Calculations on hexagonal U$_2$Co$_3$Si (10$\bar{1}$0) in P6$_3$/mmc, No. 194 (13.1-Å-thick slab) with optPBE-vdW (remark: doubtful: it includes the strain energy of another functional's geometry) yield a surface energy of 2.2 J/m2. With LDA, we obtain for the (11-20) surface of B4P2AsSb in R3m (6.7 Å film) (remark: doubtful: it includes the strain energy of another functional's geometry) a surface energy of 1.6 J/m2. With HSE06, we obtain for hexagonal Na$_3$Ba$_3$As$_2$Bi (10$\bar{1}$0) in P$\bar{6}$2m, No. 189 (7.1-Å-thick slab) a surface energy of 0.5 J/m2. With HSE06, we obtain for trigonal NiCu$_5$ (11$\bar{2}$0) in P$\bar{3}$m1, No. 164 (7.5-Å-thick slab) (remark: doubtful: it includes the strain energy of another functional's geometry) a surface energy of 1.5 J/m2. With HSE06, we obtain for trigonal ScPbIO$_6$ (11$\bar{2}$0) in P312, No. 149 (5.4-Å-thick slab) (remark: doubtful: it includes the strain energy of another functional's geometry) a surface energy of 1.0 J/m2. Calculations on orthorhombic K$_2$CuNbSe$_4$ (100) in Fddd, No. 70 (5.7-Å-thick slab) with r2SCAN yield a surface energy of 0.9 J/m2. Calculations on orthorhombic Cs$_2$PdTe$_2$ (010) in Immm, No. 71 (8.2-Å-thick slab) with r2SCAN yield a surface energy of 0.3 J/m2. With HSE12, we obtain for orthorhombic Ta$_2$NbW$_3$ (010) in Cmmm, No. 65 (20.4-Å-thick slab) (remark: doubtful: it includes the strain energy of another functional's geometry) a surface energy of 3.2 J/m2.